Relaxed structures from a DFT study of interstitial H near the interface of SiO2 on the polar faces of Al0.25Ga0.75N

They can include metastable forms and reference structures, such as a clean host or a free molecule. Learned potentials proposed many of the starting structures, and made any amorphous part.

A periodic cell (Al20Ga59H7N75O73Si33, charge -1), relaxed in r2SCAN:
267
Lattice="11.4786 0 0 -0.4415 11.4701 0 0.8757 -0.6175 24.9292" pbc="T T T"
N 2.261 8.843 0.413
N 8.462 7.182 0.467
N 9.365 4.157 0.646
N 5.39 7.929 0.647
N 4.583 11.057 0.553
N 6.207 4.896 0.71
N 3.259 5.719 0.682
N 0.122 6.447 0.663
N 1.831 0.409 0.837
N 7.186 1.904 0.829
N 0.996 3.394 0.812
N 10.718 9.564 0.808
N 7.746 10.32 0.798
N 10.336 1.135 0.896
N 4.092 2.704 0.929
Ga 7.995 5.407 1.224
Ga 1.882 7.032 1.232
Ga 10.258 7.714 1.205
Ga 4.057 9.295 1.185
Ga 6.754 0.085 1.311
Ga 3.7 0.851 1.272
Ga 11.116 4.7 1.302
Al 4.982 6.174 1.343
Ga 7.181 8.515 1.274
Al 1.011 10.064 1.259
Al 0.554 1.658 1.43
Ga 8.972 2.394 1.369
Ga 2.744 3.981 1.399
Al 9.447 10.855 1.398
Ga 5.872 3.171 1.467
N 3.679 0.86 3.244
N 11.128 4.694 3.244
N 7.99 5.449 3.204
N 4.963 6.222 3.239
N 1.932 7.019 3.214
N 10.233 7.725 3.18
N 7.112 8.487 3.214
N 4.062 9.228 3.181
N 1.057 9.987 3.17
N 6.728 0.096 3.256
N 0.586 1.651 3.289
N 8.93 2.411 3.307
N 2.762 4.007 3.326
N 9.401 10.797 3.27
N 5.865 3.212 3.373
Ga 0.126 6.484 3.84
Ga 8.465 7.223 3.85
Al 5.377 7.99 3.834
Ga 10.739 9.506 3.835
Ga 1.906 0.333 3.854
Ga 10.28 1.132 3.89
Ga 7.166 1.881 3.932
Ga 4.076 2.661 3.912
Ga 0.989 3.443 3.921
Ga 9.35 4.214 3.892
Al 6.272 4.98 3.89
Al 3.219 5.756 3.881
Al 2.339 8.764 3.852
Ga 7.61 10.278 3.871
Ga 4.525 11.027 3.88
N 5.362 8.028 5.738
N 1.887 0.339 5.795
N 10.268 1.123 5.816
N 4.064 2.661 5.843
N 0.95 3.454 5.846
N 9.398 4.221 5.832
N 6.269 4.978 5.778
N 3.184 5.768 5.778
N 0.147 6.457 5.805
N 8.462 7.242 5.792
N 2.356 8.75 5.772
N 10.722 9.515 5.789
N 7.558 10.314 5.815
N 4.543 11.017 5.837
N 7.143 1.851 5.86
Al 6.706 0.101 6.435
Ga 0.564 1.629 6.442
Ga 8.933 2.406 6.431
Ga 2.737 3.972 6.439
Al 11.137 4.707 6.428
Al 1.885 6.999 6.405
Ga 10.244 7.725 6.392
Al 4.097 9.263 6.425
Ga 1.007 10.026 6.426
Ga 9.361 10.796 6.382
Ga 3.651 0.856 6.453
Ga 5.845 3.194 6.465
Ga 8.024 5.457 6.478
Ga 4.959 6.251 6.489
Ga 7.123 8.509 6.455
N 6.681 0.144 8.317
N 8.93 2.393 8.344
N 11.133 4.69 8.304
N 1.887 6.99 8.293
N 10.169 7.682 8.317
N 4.182 9.242 8.321
N 9.3 10.812 8.297
N 3.647 0.932 8.392
N 0.589 1.591 8.369
N 5.816 3.236 8.411
N 2.77 3.938 8.37
N 7.961 5.403 8.421
N 7.097 8.482 8.411
N 1.235 10.158 8.375
N 5.008 6.247 8.478
Al 4.08 2.703 8.942
Ga 0.093 6.483 8.936
Ga 10.261 1.111 8.961
Ga 7.157 1.923 9.006
Ga 0.983 3.415 9.006
Ga 9.374 4.168 9.004
Ga 3.212 5.706 9.05
Ga 2.444 8.738 9.011
Ga 7.51 10.32 8.97
Ga 4.504 11.058 9.001
Al 1.944 0.459 9.058
Al 6.258 4.941 9.131
Ga 8.399 7.161 9.079
Al 5.393 8.009 9.131
Ga 10.166 9.37 9.131
H 0.535 9.923 9.084
N 4.06 2.727 10.784
N 11.594 6.524 10.842
N 1.896 0.477 10.919
N 10.244 1.141 10.858
N 7.211 1.924 10.942
N 0.944 3.37 10.93
N 9.389 4.121 10.914
N 2.379 8.693 10.894
N 10.549 9.518 10.916
N 7.582 10.327 10.872
N 3.148 5.726 11.035
N 8.456 7.203 11.002
N 4.478 11.039 10.966
N 6.272 4.928 11.087
N 5.351 8.07 11.085
Al 1.835 7.011 11.245
Ga 3.663 0.959 11.364
Ga 6.701 0.14 11.521
Al 0.519 1.596 11.503
Al 8.964 2.386 11.538
Ga 11.161 4.715 11.49
Ga 9.34 10.856 11.51
Ga 5.783 3.085 11.597
Ga 7.187 8.55 11.64
Ga 2.703 3.889 11.651
Ga 8.112 5.403 11.683
Ga 10.249 7.753 11.704
Al 3.953 9.317 11.673
Ga 4.939 6.238 11.777
Ga 0.936 10.039 12.184
O 5.206 2.072 13.084
O 11.68 1.257 13.171
O 9.178 2.18 13.25
H 2.74 3.711 13.168
O 11.394 5.166 13.231
H 10.384 7.806 13.219
O 6.902 -0.14 13.279
O 3.319 9.543 13.294
O 8.701 5.27 13.395
O 7.624 8.921 13.392
O 5.012 6.137 13.612
O 9.117 11.106 13.604
Si 10.259 1.19 13.913
Si 7.568 10.414 13.976
Si 10.107 5.253 14.183
Si 5.317 2.241 14.693
O 6.445 3.419 14.92
Si 3.268 9.173 14.867
Si 4.25 6.274 15.026
O 3.308 7.578 15.022
O 3.82 2.569 15.235
O 10.243 4.014 15.221
O 3.159 5.082 15.216
O 10.14 6.557 15.188
O 4.623 9.828 15.409
O 10.587 1.471 15.477
O 7.169 10.518 15.544
O 5.755 0.953 15.553
O 1.239 3.163 15.687
Si 2.784 3.644 15.84
O 1.98 9.584 15.813
Si 11.138 2.934 15.991
O 7.88 5.519 16.016
Si 5.641 10.91 15.991
Si 7.242 4.005 16.2
O 5.244 6.408 16.346
Si 9.048 6.65 16.355
O 8.717 8.244 16.616
O 10.966 9.711 16.717
O 8.272 2.922 16.822
Si 1.05 9.433 17.14
O 3.049 3.763 17.417
O 6.106 4.172 17.355
Si 9.53 9.396 17.439
O 10.764 3.051 17.579
O 5.42 10.745 17.565
Si 5.738 5.7 17.739
O 9.614 6.177 17.803
O 8.607 10.697 17.807
O 1.13 7.978 17.921
Si 9.235 2.932 18.138
O 1.551 10.57 18.216
O 7.052 6.258 18.573
Si 3.221 4.635 18.742
O 4.489 5.649 18.754
O 1.933 5.591 18.938
O 9.98 8.895 18.924
O 9.116 1.573 18.988
Si 8.573 5.762 18.975
Si 5.602 -0.357 19.097
O 8.746 4.15 19.115
Si 8.606 0.057 19.159
O 4.612 0.934 19.197
Si 1.477 7.106 19.264
O 7.063 0.101 19.582
Si 1.807 -0.33 19.727
O 3.474 3.487 19.842
O 4.608 9.759 19.842
O 2.171 1.235 19.905
O 2.695 7.883 19.996
Si 3.648 1.906 20.09
O 11.332 10.871 20.189
O 9.033 6.494 20.339
O 11.706 6.856 20.3
Si 10.117 9.823 20.254
O 8.832 10.766 20.429
Si 3.378 9.16 20.719
O 2.297 10.359 20.794
Si 10.327 7.111 21.096
O 10.259 8.701 21.387
O 4.318 1.937 21.555
O 5.734 -0.253 22.093
O 3.669 8.688 22.258
Si 5.225 1.167 22.616
O 10.179 6.451 22.612
O 6.168 8.628 23.115
O 5.329 4.172 23.207
O 1.551 7.312 23.194
O 10.157 1.908 23.346
O 8.763 4.104 23.334
O 11.484 4.236 23.256
O 2.732 4.712 23.3
O 6.439 1.929 23.381
O 7.406 6.255 23.363
O 8.17 -0.565 23.53
O 1.521 0.887 23.46
O 4.68 6.598 23.494
O 8.743 8.331 23.507
Si 2.676 8.393 23.523
Ga 5.987 10.357 23.506
Ga 1.161 5.574 23.638
O 1.961 9.869 23.628
O 10.311 10.361 23.589
O 4.1 0.657 23.748
Ga 7.004 3.72 23.701
Si 8.964 6.748 23.654
Ga 11.255 0.601 23.846
Si 10.186 3.454 23.759
Si 4.183 5.073 23.809
Si 6.146 7.228 23.799
Si 2.679 -0.054 24.007
Si 8.838 9.858 23.956
H 8.019 1.262 24.733
H 1.901 2.765 24.716
H 11.543 9.038 24.716
H 5.059 2.141 24.847

A periodic cell (Al20Ga59H7N75O73Si33, charge +1), relaxed in HSE06:
267
Lattice="11.4786 0 0 -0.4415 11.4701 0 0.8757 -0.6175 24.9292" pbc="T T T"
N 8.507 7.162 0.484
N 2.319 8.824 0.465
N 4.648 11.055 0.582
N 9.418 4.145 0.689
N 6.255 4.881 0.748
N 3.315 5.699 0.716
N 0.175 6.427 0.701
N 5.442 7.918 0.685
N 1.9 0.4 0.895
N 10.383 1.131 0.933
N 7.239 1.894 0.878
N 1.053 3.388 0.851
N 10.775 9.55 0.873
N 7.793 10.308 0.852
N 4.154 2.689 0.952
Ga 8.043 5.394 1.247
Ga 1.938 7.005 1.242
Ga 10.303 7.687 1.209
Ga 4.126 9.291 1.191
Ga 3.777 0.843 1.288
Ga 11.168 4.685 1.337
Ga 7.237 8.498 1.3
Al 1.075 10.05 1.286
Ga 6.81 0.075 1.35
Al 0.601 1.654 1.443
Ga 9.025 2.386 1.411
Ga 2.807 3.961 1.424
Al 5.037 6.161 1.371
Al 9.493 10.855 1.417
Ga 5.927 3.163 1.505
N 8.052 5.44 3.242
N 1.991 6.981 3.232
N 10.282 7.693 3.194
N 4.151 9.222 3.197
N 6.791 0.085 3.305
N 3.763 0.857 3.272
N 0.634 1.653 3.312
N 11.185 4.684 3.288
N 5.026 6.212 3.277
N 7.186 8.477 3.256
N 1.123 9.97 3.261
N 9.446 10.801 3.296
N 8.992 2.4 3.357
N 5.93 3.2 3.419
N 2.827 3.983 3.362
Ga 1.986 0.387 3.809
Al 2.457 8.701 3.797
Ga 10.73 9.471 3.787
Ga 10.339 1.122 3.928
Ga 4.148 2.654 3.949
Ga 1.047 3.441 3.947
Ga 9.407 4.204 3.927
Al 6.339 4.97 3.92
Al 3.286 5.731 3.902
Ga 0.18 6.471 3.863
Ga 8.525 7.206 3.894
Al 5.455 7.978 3.858
Ga 7.668 10.27 3.914
Ga 4.596 11.017 3.911
Ga 7.229 1.869 3.972
N 2.467 8.694 5.746
N 1.961 0.341 5.8
N 6.343 4.973 5.817
N 3.253 5.748 5.807
N 0.203 6.454 5.843
N 5.441 8.026 5.774
N 10.767 9.497 5.769
N 10.344 1.107 5.869
N 7.212 1.839 5.908
N 4.128 2.639 5.891
N 1.013 3.436 5.883
N 9.46 4.213 5.875
N 8.547 7.247 5.851
Ga 1.102 9.976 5.857
N 7.647 10.31 5.877
N 4.613 11.009 5.882
Al 1.945 6.96 6.413
Al 4.184 9.258 6.445
Al 6.785 0.09 6.487
Ga 3.722 0.836 6.497
Ga 0.63 1.622 6.489
Ga 9.001 2.397 6.462
Ga 5.915 3.187 6.489
Ga 2.8 3.954 6.459
Al 11.2 4.695 6.454
Ga 8.097 5.463 6.518
Ga 5.031 6.247 6.497
Ga 10.322 7.733 6.471
Ga 7.199 8.508 6.499
Ga 9.447 10.787 6.46
H 0.804 10.503 7.733
N 11.199 4.686 8.338
N 1.937 6.99 8.309
N 6.772 0.117 8.384
N 3.683 0.903 8.449
N 0.678 1.585 8.436
N 9.001 2.388 8.382
N 5.886 3.24 8.442
N 2.824 3.937 8.394
N 10.293 7.793 8.419
N 4.184 9.252 8.356
N 9.463 10.773 8.397
N 8.052 5.454 8.469
N 5.073 6.261 8.49
N 7.148 8.495 8.464
N 1.048 10.166 8.658
Al 4.139 2.7 8.95
Ga 2.406 8.769 8.915
Ga 10.33 1.11 9.001
Ga 7.226 1.921 9.026
Ga 1.044 3.415 9.045
Ga 9.431 4.174 9.021
Ga 3.29 5.704 9.031
Ga 0.131 6.479 8.95
Ga 7.669 10.297 9.011
Ga 4.574 11.063 9.045
Al 6.334 4.967 9.134
Ga 8.522 7.246 9.112
Al 5.435 8.021 9.15
Al 2.005 0.477 9.194
Ga 10.722 9.531 9.192
N 4.101 2.748 10.781
N 2.362 8.72 10.843
N 10.318 1.13 10.9
N 9.445 4.12 10.928
N 0.167 6.512 10.871
N 7.713 10.309 10.925
N 7.264 1.93 10.976
N 1 3.331 10.988
N 3.21 5.751 11.007
N 4.539 11.045 11.025
N 2.026 0.44 11.101
N 6.324 4.953 11.094
N 8.547 7.26 11.05
N 5.35 8.097 11.137
Al 1.885 6.982 11.188
N 10.83 9.598 11.157
Ga 6.808 0.124 11.522
Ga 11.205 4.694 11.529
Ga 3.85 1.044 11.594
Al 0.553 1.575 11.611
Al 9.031 2.387 11.56
Ga 5.835 3.105 11.568
Ga 2.761 3.917 11.646
Ga 1.197 10.08 11.639
Ga 9.434 10.858 11.61
Ga 8.17 5.422 11.664
Ga 7.226 8.559 11.684
Al 3.951 9.353 11.65
Ga 4.979 6.234 11.802
Ga 10.335 7.742 11.782
O 5.046 1.977 13.031
O 2.656 9.739 13.111
O 11.697 0.97 13.211
H 2.818 3.809 13.168
O 6.931 -0.057 13.291
O 9.3 2.146 13.251
O 11.378 5.158 13.264
H 10.542 7.822 13.299
O 8.694 5.257 13.375
O 7.526 8.933 13.45
O 4.963 6.056 13.624
O 9.069 11.058 13.732
Si 10.278 1.104 13.98
Si 7.481 10.419 14.046
Si 10.076 5.242 14.196
O 3.246 7.692 14.622
Si 5.178 2.269 14.651
Si 2.984 9.272 14.692
O 6.356 3.405 14.771
O 4.372 10.039 14.911
Si 4.118 6.357 14.964
O 3.703 2.711 15.139
O 10.155 4.002 15.22
O 2.984 5.22 15.237
O 10.076 6.55 15.182
O 10.6 1.467 15.514
O 5.58 1.008 15.556
O 6.897 10.479 15.561
O 1.138 3.233 15.7
Si 2.67 3.746 15.83
O 1.87 9.546 15.825
O 7.73 5.586 15.882
Si 5.349 10.912 15.859
Si 11.052 2.96 16.029
Si 7.1 4.074 16.063
O 5.018 6.582 16.332
Si 8.924 6.659 16.292
O 8.622 8.256 16.529
O 10.909 9.637 16.649
O 8.117 3.017 16.736
O 5.901 4.274 17.136
Si 0.954 9.384 17.172
O 4.863 10.569 17.35
O 2.965 3.783 17.394
Si 9.463 9.381 17.355
O 10.598 3.071 17.588
O 8.607 10.734 17.627
Si 5.564 5.766 17.662
O 9.436 6.16 17.744
O 1.075 7.927 17.915
Si 9.04 2.967 18.079
O 1.414 10.527 18.244
O 6.894 6.277 18.487
O 4.368 5.633 18.727
Si 3.117 4.601 18.755
Si 5.362 -0.466 18.906
O 8.853 1.583 18.863
Si 8.399 5.77 18.925
O 9.871 8.908 18.853
Si 8.463 0.03 18.952
O 1.812 5.528 18.985
O 4.488 0.885 19.129
O 8.542 4.158 19.073
O 6.892 -0.095 19.161
Si 1.372 7.055 19.277
Si 1.675 -0.384 19.768
O 3.386 3.421 19.813
O 4.437 9.721 19.79
O 2.098 1.162 19.974
O 2.596 7.796 20.026
Si 3.577 1.844 20.084
Si 9.943 9.838 20.185
O 11.184 10.86 20.199
O 8.885 6.491 20.282
O 11.561 6.891 20.265
O 8.654 10.787 20.263
Si 3.259 9.095 20.715
O 2.134 10.249 20.814
Si 10.169 7.123 21.041
O 10.02 8.713 21.323
O 4.322 1.88 21.517
O 5.809 -0.247 22.087
O 3.642 8.661 22.242
Si 5.247 1.156 22.597
O 10.099 6.452 22.55
O 5.382 4.21 23.212
O 6.155 8.631 23.172
O 11.492 4.27 23.288
O 2.779 4.688 23.348
O 1.577 7.298 23.268
O 6.43 1.94 23.386
O 10.217 1.908 23.387
O 8.797 4.097 23.398
O 7.407 6.243 23.395
O 1.567 0.863 23.541
Ga 6.051 10.374 23.508
O 8.236 -0.572 23.576
O 4.684 6.614 23.555
O 8.736 8.314 23.585
Si 2.72 8.365 23.556
Ga 7.034 3.712 23.719
Ga 1.214 5.553 23.668
Si 8.964 6.727 23.669
O 2.02 9.843 23.715
O 10.365 10.324 23.67
O 4.148 0.625 23.752
Si 10.225 3.452 23.798
Si 4.228 5.071 23.84
Si 6.165 7.226 23.836
Ga 11.292 0.58 23.876
Si 8.882 9.837 24.012
Si 2.736 -0.075 24.057
H 8.079 1.25 24.783
H 1.958 2.758 24.756
H 11.609 9.041 24.782
H 5.141 2.117 24.869

A periodic cell (Al20Ga59H7N75O73Si33, charge +1), relaxed in HSE06:
267
Lattice="11.4786 0 0 -0.4415 11.4701 0 0.8757 -0.6175 24.9292" pbc="T T T"
N 2.316 8.823 0.45
N 8.504 7.173 0.488
N 4.635 11.059 0.62
N 9.413 4.153 0.689
N 6.252 4.895 0.74
N 3.308 5.715 0.715
N 0.171 6.442 0.711
N 5.437 7.923 0.688
N 1.04 3.396 0.841
N 10.763 9.556 0.842
N 1.905 0.412 0.905
N 10.377 1.125 0.929
N 7.246 1.904 0.86
N 7.806 10.309 0.852
N 4.147 2.683 0.993
Ga 8.042 5.406 1.246
Ga 10.302 7.707 1.231
Ga 4.105 9.278 1.196
Ga 6.828 0.083 1.323
Ga 3.762 0.838 1.333
Ga 11.161 4.7 1.339
Ga 1.929 7.025 1.265
Ga 7.234 8.503 1.305
Al 1.061 10.048 1.255
Al 0.592 1.661 1.438
Ga 9.029 2.392 1.407
Ga 2.788 3.982 1.402
Al 5.031 6.168 1.372
Al 9.503 10.849 1.44
Ga 5.942 3.174 1.479
N 8.053 5.454 3.24
N 10.285 7.718 3.214
N 4.118 9.199 3.203
N 1.107 9.964 3.182
N 6.818 0.09 3.279
N 0.619 1.659 3.304
N 2.8 4.024 3.338
N 11.179 4.692 3.287
N 5.018 6.212 3.277
N 1.979 7.017 3.256
N 7.172 8.483 3.259
N 9.467 10.793 3.315
N 3.741 0.858 3.398
N 8.986 2.407 3.352
N 5.95 3.219 3.392
Ga 1.879 0.302 3.802
Ga 4.658 10.949 3.829
Ga 10.327 1.126 3.933
Ga 4.156 2.763 3.865
Ga 1.033 3.442 3.943
Ga 9.403 4.213 3.926
Al 6.346 4.987 3.918
Al 3.269 5.766 3.906
Ga 0.173 6.482 3.876
Ga 8.528 7.222 3.896
Al 5.443 7.973 3.865
Al 2.392 8.755 3.879
Ga 10.79 9.488 3.866
Ga 7.689 10.267 3.915
Ga 7.229 1.873 3.964
N 1.93 0.335 5.784
Ga 3.749 0.859 5.766
N 4.139 2.697 5.834
N 6.34 4.975 5.814
N 3.242 5.758 5.81
N 8.537 7.249 5.85
N 5.426 8.027 5.778
N 2.416 8.747 5.809
N 10.795 9.515 5.816
N 4.639 10.985 5.829
N 10.339 1.112 5.869
N 7.2 1.836 5.9
N 1.007 3.439 5.876
N 9.452 4.213 5.873
N 0.197 6.452 5.851
N 7.638 10.31 5.875
Al 1.936 6.985 6.423
Al 6.786 0.087 6.489
Ga 0.631 1.626 6.488
Ga 8.997 2.397 6.46
Ga 5.923 3.191 6.489
Ga 2.78 3.968 6.456
Al 11.193 4.697 6.455
Ga 8.094 5.467 6.519
Ga 5.023 6.247 6.501
Ga 10.316 7.745 6.466
Ga 7.188 8.507 6.5
Al 4.151 9.247 6.452
Ga 1.072 10.03 6.47
Ga 9.447 10.78 6.457
H 3.468 0.626 7.671
N 11.193 4.662 8.338
N 1.938 6.966 8.323
N 6.759 0.102 8.384
N 0.661 1.568 8.431
N 8.981 2.379 8.378
N 5.867 3.222 8.438
N 2.816 3.915 8.386
N 10.287 7.77 8.411
N 4.186 9.235 8.366
N 1.077 10.104 8.437
N 9.449 10.764 8.392
N 8.043 5.441 8.469
N 5.068 6.243 8.492
N 7.142 8.48 8.463
N 3.655 0.861 8.635
Ga 0.127 6.46 8.943
Ga 2.387 8.761 8.934
Ga 10.309 1.099 8.989
Ga 7.213 1.905 9.031
Al 4.125 2.707 8.967
Ga 1.036 3.387 9.05
Ga 9.423 4.162 9.021
Ga 3.281 5.689 9.032
Ga 7.672 10.278 9.012
Al 6.329 4.952 9.139
Ga 8.522 7.237 9.109
Ga 10.782 9.531 9.097
Ga 4.604 11 9.094
Al 1.893 0.349 9.172
Al 5.433 8 9.154
N 4.09 2.72 10.792
N 10.306 1.113 10.89
N 9.437 4.099 10.928
N 0.162 6.484 10.863
N 2.366 8.685 10.864
N 7.703 10.291 10.926
N 7.254 1.911 10.977
N 0.995 3.305 10.991
N 3.207 5.719 11.009
N 8.54 7.24 11.046
N 1.989 0.383 11.082
N 6.317 4.927 11.097
N 5.348 8.073 11.142
N 10.838 9.579 11.094
N 4.54 11.015 11.056
Al 1.88 6.949 11.185
Ga 6.809 0.109 11.543
Ga 11.198 4.672 11.528
Ga 3.818 1.005 11.569
Al 0.541 1.546 11.602
Al 9.024 2.367 11.561
Ga 5.824 3.08 11.586
Ga 1.186 10.034 11.64
Ga 9.44 10.829 11.569
Ga 2.75 3.893 11.658
Ga 8.165 5.404 11.663
Ga 10.337 7.732 11.746
Ga 7.224 8.538 11.688
Al 3.948 9.321 11.675
Ga 4.975 6.211 11.803
O 5.047 1.964 13.037
O 2.657 9.722 13.122
O 11.693 0.951 13.205
O 9.295 2.122 13.25
H 2.806 3.785 13.179
O 6.943 -0.064 13.308
O 11.375 5.148 13.259
H 10.549 7.843 13.264
O 8.691 5.241 13.375
O 7.517 8.916 13.453
O 4.96 6.042 13.626
O 9.075 11.032 13.738
Si 10.275 1.08 13.976
Si 7.491 10.402 14.053
Si 10.075 5.231 14.194
O 3.25 7.681 14.637
Si 5.183 2.257 14.655
Si 2.987 9.261 14.703
O 6.358 3.396 14.775
O 4.375 10.03 14.918
Si 4.12 6.343 14.969
O 3.709 2.697 15.148
O 10.158 3.992 15.218
O 2.986 5.207 15.24
O 10.074 6.543 15.175
O 10.601 1.454 15.508
O 5.591 0.998 15.561
O 6.902 10.459 15.568
O 1.141 3.217 15.697
Si 2.672 3.732 15.832
O 1.871 9.539 15.832
O 7.733 5.575 15.886
Si 5.357 10.901 15.863
Si 11.054 2.945 16.023
Si 7.104 4.063 16.067
O 5.024 6.566 16.334
Si 8.927 6.652 16.291
O 8.625 8.248 16.53
O 8.123 3.006 16.738
O 10.908 9.635 16.653
O 5.908 4.26 17.144
Si 0.952 9.382 17.176
O 2.962 3.774 17.397
Si 9.461 9.375 17.357
O 4.868 10.564 17.355
O 10.604 3.057 17.584
O 8.603 10.726 17.632
Si 5.57 5.754 17.665
O 9.442 6.155 17.742
O 1.073 7.926 17.921
Si 9.048 2.957 18.078
O 1.414 10.527 18.246
O 6.899 6.267 18.491
O 4.372 5.624 18.729
Si 3.117 4.597 18.755
Si 5.363 -0.465 18.908
O 8.86 1.576 18.868
Si 8.406 5.762 18.924
O 9.87 8.902 18.855
Si 8.462 0.025 18.957
O 1.813 5.527 18.983
O 4.486 0.886 19.13
O 8.553 4.151 19.071
O 6.891 -0.091 19.169
Si 1.374 7.052 19.279
Si 1.671 -0.385 19.77
O 3.381 3.42 19.817
O 4.436 9.725 19.796
O 2.098 1.159 19.982
O 2.6 7.793 20.025
Si 3.576 1.844 20.086
Si 9.942 9.834 20.186
O 11.179 10.86 20.197
O 8.891 6.481 20.283
O 11.566 6.885 20.27
O 8.65 10.779 20.268
Si 3.257 9.094 20.713
O 2.126 10.243 20.816
Si 10.172 7.118 21.043
O 10.023 8.707 21.322
O 4.325 1.885 21.517
O 5.804 -0.236 22.102
O 3.641 8.665 22.241
Si 5.249 1.172 22.604
O 10.098 6.456 22.556
O 5.369 4.212 23.216
O 6.147 8.643 23.186
O 11.492 4.281 23.296
O 1.567 7.315 23.262
O 10.221 1.917 23.388
O 6.432 1.954 23.396
O 8.796 4.105 23.393
O 2.77 4.705 23.35
O 7.406 6.251 23.396
O 4.686 6.622 23.548
Ga 6.034 10.381 23.523
O 8.217 -0.567 23.612
O 1.568 0.87 23.553
O 8.729 8.322 23.58
Si 2.72 8.37 23.554
O 10.35 10.338 23.626
Ga 7.03 3.732 23.711
Ga 1.206 5.572 23.677
Si 8.964 6.736 23.673
O 2.035 9.857 23.726
O 4.152 0.652 23.765
Si 10.224 3.461 23.798
Si 4.22 5.085 23.838
Si 6.164 7.233 23.84
Ga 11.29 0.582 23.872
Si 8.883 9.843 24.011
Si 2.745 -0.059 24.065
H 1.934 2.764 24.747
H 8.093 1.263 24.766
H 11.573 9.035 24.753
H 5.12 2.076 24.906
